DFT results

crystal & space group & method & result \\
\hline
Sr2PtAuIn4 & #38 & DFT (r2SCAN) & DOS at the Fermi level 0.40 per eV per atom \\
LaRuAs2 & #139 & DFT (r2SCAN) & optical dielectric constant (real part, 633 nm) -0.82; imaginary part of the relative permittivity at 633 nm 17 \\
K2Cd(SeO4)2·2H2O & #2 & DFT (r2SCAN) & stiffness matrix element C44 11.7 GPa; stiffness matrix element C55 23.4 GPa; stiffness matrix element C66 12.7 GPa; stiffness matrix element C14 4.6 GPa; stiffness matrix element C15 0.8 GPa; stiffness matrix element C16 -6.3 GPa \\
Al5P3Se3 & #25 & DFT (r2SCAN) & E_form -0.9 eV atom⁻¹ \\